r2SCAN+rVV10 predicts that Tl2CeNp2S6 (space group C2/m) has a d_NN(Ce–S) of 2.77 Å, a d_NN(Np–S) of 2.77 Å and a d_NN(Tl–S) of 3.23 Å.

HSE06 predicts that Li4PaS8U3 (space group R-3m) has a calculated band gap E_g of 0.00 eV.

r2SCAN predicts that MgSc3Zn4 (space group I4/mmm) has an optical reflectivity R at 450 nm of 51 %, an optical reflectivity R at 550 nm of 47 %, an optical reflectivity R at 633 nm of 46 % and an optical reflectivity R at 650 nm of 46 %.

r2SCAN gives Al3Ba2Zn5 (space group P-4m2) a barium electric field gradient (V_zz) of 2.16 ×10²¹ V/m², an electric field gradient asymmetry η at the barium nucleus of 0.34, a size of the Ba NMR quadrupolar coupling C_Q of 12.3 MHz and a Ba NQR frequency ν_NQR (highest line) of 6.27 MHz.

r2SCAN predicts that FeIrTi4 (space group P4/mmm) has a DOS at E_F with SOC of 0.71 per eV per atom and a cohesive energy with SOC of 5.35 eV/atom.

r2SCAN gives LiBiO3 (lithium bismuthate) (space group Pccn) an average QTAIM atomic volume of Li of 2.9 Å3, an average QTAIM atomic volume of Bi of 12.8 Å3 and an average QTAIM atomic volume of O of 14.3 Å3.

r2SCAN gives BiTiNbO6 (space group P-31c) a shear modulus G of 70.4 GPa, a Young modulus of 183 GPa, a Poisson coefficient of 0.30, a D_calc of 6.36 g/cm³, a bulk modulus under hydrostatic loading of 145 GPa and an A_U of 0.71.

r2SCAN predicts that SrPd9Ga3 (space group C2/m) has a volume-normalized absorption cross section of a small nanosphere in water (400–700 nm) of 18 μm²/μm³ and a volume-normalized absorption cross section of a small nanosphere in water (700–1350 nm) of 5.4 μm²/μm³.

r2SCAN gives Ag5AuZn6 (space group Immm) (remark: metallic, and in good metals electrons carry most of the heat) a bulk modulus divided by modulus of rigidity of 4.78, a longitudinal speed of sound of 3.75 km s⁻¹, a shear wave velocity of 1.52 km s⁻¹, an average sound velocity of 1.72 km s⁻¹, a Debye temperature (Θ_D) of 205 K and a κ_L,min of 0.61 W m-1 K-1.

r2SCAN+U+rVV10 predicts that MnH2P3O10·2H2O (space group P2/c) has an average QTAIM atomic volume of Mn of 7.5 Å3, an average QTAIM atomic volume of H of 1.7 Å3, an average QTAIM atomic volume of P of 2.8 Å3 and an average QTAIM atomic volume of O of 16.8 Å3.

r2SCAN gives In3Ni12V (space group P4/mmm) a net spin moment of 0.11 μ_B/atom.

r2SCAN+U predicts that Ga2O6VZn (space group C2/c) has an average electron effective mass of 4.50 m₀.

HSE06 predicts that Rb2KLaBr6 (space group P21/c) has a calculated band gap E_g of 5.89 eV.

r2SCAN gives AlCuLu (space group P-62m) an optical reflectivity R at 450 nm of 54 %, an optical reflectivity R at 550 nm of 53 %, an optical reflectivity R at 633 nm of 55 % and an optical reflectivity R at 650 nm of 56 %.

r2SCAN gives Ba2Sr6Pd (space group Fm-3m) a log-log slope of magnetic moment versus volume of 2.35 and a bulk modulus under hydrostatic loading of 12.4 GPa.

r2SCAN+rVV10 predicts that C10H10N2 (space group P2_1) has a C 2p electron count per atom (filled states) of 2.8, a DOS-weighted average of E − E_VBM over occupied C 2p states of -5.50 eV, a H 1s electron count per atom (filled states) of 0.7, a DOS-weighted average of E − E_VBM over occupied H 1s states of -6.02 eV, a N 2p electron count per atom (filled states) of 3.4 and a DOS-weighted average of E − E_VBM over occupied N 2p states of -4.33 eV.